With r2SCAN+rVV10, we obtain for K2InCl4F (space group P4/mmm) an average K Bader charge of 0.88 e, an average In Bader charge of 1.88 e, an average Cl Bader charge of -0.71 e and an average F Bader charge of -0.80 e.